When rhombohedral Na8Si7O18 in #167 is calculated with DFT-r2SCAN, the bulk modulus is 126 GPa.